{"compound": "Fe2 Pt1", "space_group": "Fd-3m", "system": "parallel magnetic moments", "method": "HSEsol", "net spin moment [Bohr magnetons per atom]": 2.1}
{"compound": "ZrCo5", "space_group": "F-43m", "method": "LDA", "net spin moment [Bohr magnetons per atom]": 1.0}
{"compound": "Co2 Pu1 Si2", "space_group": "Fmmm", "method": "PBEsol", "net spin moment [Bohr magnetons per atom]": 0.0}
{"compound": "ordered TiVS0.5Se3.5", "space_group": "P3m1", "method": "SOGGA", "net spin moment [Bohr magnetons per atom]": 0.1}
{"compound": "Co8 Pt1", "space_group": "I4/mmm", "system": "in the unit cell of Co8Ni", "method": "r2SCAN", "net spin moment [Bohr magnetons per atom]": 1.7}
{"compound": "Na2HgMnCl6", "space_group": "R3", "system": "spins alternating (10-10) planes", "method": "v2-sregTM", "net spin moment [Bohr magnetons per atom]": 0.0}
{"compound": "CuMnGaS3", "space_group": "P1", "system": "spins 90° spiral", "method": "PBEsol", "net spin moment [Bohr magnetons per atom]": 0.0}
{"compound": "C6H23N3NiO7S", "space_group": "P-1", "method": "rVV10+U", "net spin moment [Bohr magnetons per atom]": 0.0}
{"compound": "Fe6 Ga1 Ta1", "space_group": "P4/mmm", "method": "TM", "net spin moment [Bohr magnetons per atom]": 1.5}
{"compound": "Re1 Te2", "space_group": "P-6m2", "system": "in the unit cell of WTe2", "method": "rev-vdW-DF2", "remark": "doubtful", "net spin moment [Bohr magnetons per atom]": 0.2}
{"compound": "Co2 Ni2 Pd1 Pt5", "space_group": "P2/m", "system": "uniaxial strain ε = +1% along [100]", "method": "PBEsol", "net spin moment [Bohr magnetons per atom]": 0.7}
{"compound": "Fe1 Ni1 Pd2", "space_group": "P4/mmm", "system": "ε_biax = +2% in the (001) plane, all other strains zero", "method": "HSE06", "net spin moment [Bohr magnetons per atom]": 1.3}
{"compound": "Mo1 Re1 S4", "space_group": "P-6m2", "method": "r²SCAN+rVV10", "net spin moment [Bohr magnetons per atom]": 0.1}
{"compound": "C14H20MnN2S10", "space_group": "P-1", "method": "r2SCAN", "net spin moment [Bohr magnetons per atom]": 0.1}
{"compound": "Ba2YFe3O8", "space_group": "P4/mmm", "system": "-0.75% biaxial strain in the (100) plane", "method": "PBEsol", "net spin moment [Bohr magnetons per atom]": 0.8}
{"compound": "Co1 Ni9 Pt2", "space_group": "P-3m1", "system": "(0001)-plane biaxial strain: -1%", "method": "HSE06", "net spin moment [Bohr magnetons per atom]": 0.9}
{"compound": "Mn1 Ni6", "space_group": "C2/m", "system": "in the unit cell of MnFe6", "method": "r2SCAN", "net spin moment [Bohr magnetons per atom]": 1.0}
{"compound": "Cl6 Fe1 In1 Mg1", "space_group": "P312", "method": "MS-B86bl", "net spin moment [Bohr magnetons per atom]": 0.4}
{"compound": "Fe1 Mn1 Ni4 Pt2", "space_group": "P-4m2", "method": "r2SCAN", "net spin moment [Bohr magnetons per atom]": 1.3}
{"compound": "GdZnGa", "space_group": "P63/mmc", "method": "PBEsol+SOC", "net spin moment [Bohr magnetons per atom]": 2.4}
{"compound": "Co3 Cu1 Pt2", "space_group": "C2/m", "method": "PBEsol", "net spin moment [Bohr magnetons per atom]": 1.0}
{"compound": "C30H16N9", "space_group": "P-1", "method": "HSE06+D3(BJ)", "net spin moment [Bohr magnetons per atom]": 0.0}
{"compound": "Ni7Au2", "space_group": "P-62m", "method": "LDA", "net spin moment [Bohr magnetons per atom]": 0.4}
{"compound": "Ir1 Ni5", "space_group": "P-62m", "method": "vdW-DF-cx", "net spin moment [Bohr magnetons per atom]": 0.6}